B2 CoAl, under biaxial strain of +1.5% in the (111) plane by BLYP -> volume 12.2 Å^3/atom